{"formula": "CoTiAl", "sg": "F-43m", "xc": "LAK", "remark": "doubtful: it includes the strain energy of another functional's geometry", "formation energy [eV per atom]": 0.64}
{"formula": "TaWCo6", "sg": "P4/mmm", "xc": "WC", "formation energy [eV per atom]": -0.19}
{"formula": "Cu2GaInO4", "sg": "P-3m1", "xc": "SevenNet-0+D3(BJ) (machine-learned potential)", "formation energy [eV per atom]": -1.23}
{"formula": "Pb2GeSi", "sg": "C2/m", "xc": "DFT (PBE)", "formation energy [eV per atom]": 0.29}